Computed values

trigonal Ga3BP3Sb [P3m1] / PET-OMat-S (machine-learned potential) / compression modulus: 74 GPa